Calculated properties

Task: estimate the r2SCAN+rVV10 result for tricarbonyl(1,3-cyclohexadiene)ruthenium adsorbed on monoclinic ZrO2(-111), hydroxylated (4.5 bridging OH per nm²) (1.33 nm² supercell).
Answer: nearest-neighbor distance from the molecule's O to surface Zr 2.67 angstrom, nearest-neighbor distance from the molecule's O to surface H 2.07 angstrom and Q_Bader(adsorbate) -0.02 e